Calculated properties

VTiCN (R3m), -1.5% [0001] uniaxial strain / DFT (LDA) / DOS near E_F (about ±0.2 eV): 0.407 states/eV per atom / ⟨v_F⟩: 4.524 10⁵ m/s / E(ε) − E(0): 3.187 meV/atom / applied uniaxial stress (σ > 0 for tension): -7.595 GPa
orthorhombic perovskite strontium stannate (Pnma) / DFT-r2SCAN (remark: doubtful: it includes the strain energy of another functional's geometry) / ΔE_f: -2.5 eV/atom
RbKCl2 (P4/mmm), +1.5% [100] uniaxial strain / DFT-r2SCAN / total (electronic + ionic) dielectric constant: 5
Ta2Nb3N5 (Immm) / DFT-PBEsol (remark: doubtful) / DOS near E_F (about ±0.2 eV): 0.329 states/eV per atom
SnSSe, sheet, -1.5% uniaxial strain in its plane, at right angles to a shortest lattice vector / CHGNet 0.3.0 (machine-learned potential) / E(ε) − E(0): 0.591 meV/atom / in-plane uniaxial stress (+ tensile, − compressive): -0.284 N/m
ZrV3Si2Ge2 (Pm) / revPBE / volume per atom: 16 Å³/atom
CsCl-type PdAl / DFT (LDA) / DOS near E_F (about ±0.2 eV): 0.309 states/eV per atom / ⟨v_F⟩: 10.58 10⁵ m/s / shear modulus (VRH average): 57.17 GPa / VRH Young's modulus: 155.4 GPa / second-order elastic constant C11: 221.0 GPa / second-order elastic constant C12: 165.6 GPa
PbTi2SiO8 (P3m1) / DFT-r2SCAN / volume per atom: 24 Å³/atom
Na2PdAs2 (Cmcm) / DFT-PBE / ΔE_f: -0.4 eV/atom
Co2PdPtNi2 (P3m1), -1.6% uniaxial strain along [0001] / EAM (force field) / E(ε) − E(0): 2.093 meV/atom / applied uniaxial stress (σ > 0 for tension): -3.382 GPa
CsNiP3O9 (R3) / DFT-HSE06 / highest spin magnetic moment among all atomic sites: 1.787 Bohr magnetons
AlIn4GaTe3Se3, isolated sheet / DFT-r2SCAN / lattice parameter along the a axis: 7.106 angstrom / b-axis lattice constant: 12.32 angstrom / average nearest-neighbor distance: 2.591 angstrom / thickness between the outermost atoms: 5.485 angstrom / minimum first-shell distance around Ga: 2.519 angstrom / maximum first-shell bond length around gallium: 2.719 angstrom
BiSbTe3, isolated sheet, biaxial strain ε_∥ = +0.5% / DFT-PBEsol / ionization energy: 5.2 eV
mercuric bromide (HgBr2), isolated sheet / DFT (LDA) (remark: doubtful) / hole effective mass (harmonic mean over directions): 0.901 mₑ
wurtzite zinc sulfide (P6_3mc), +1% axial strain along [0001] at fixed cross-section / DFT-PBE / average nearest-neighbor distance: 2.364 angstrom / minimum first-shell distance around Zn: 2.364 angstrom / maximum first-shell bond length around zinc: 2.376 angstrom
Li4Cr5O12 (P-3) / PBE+U / volume per atom: 10 Å³/atom